formula & symmetry & case & theory & volume [Å³ per atom] \\
\hline
Ga$_2$In$_2$P$_3$Sb & Cm & +3% (010) biaxial strain & GFN1-xTB (tight binding) & 26.2 \\